Simulation summary

[r2SCAN-D4//rev-vdW-DF2] solid Sc(C5H7O2)3, molecular crystal, space group Pbca, 8 formula units per primitive cell, hypothetical packing copied from the V analogue (remark: the same calculation in rev-vdW-DF2 missed its lab check on differences between like compounds): magnitude of the static lattice energy (vibrations neglected) = 134.0 kJ/mol, molar sublimation enthalpy Δ_subH_m(298 K) = 128.6 kJ/mol, D4 dispersion contribution to the static sublimation energy = 80.4 kJ/mol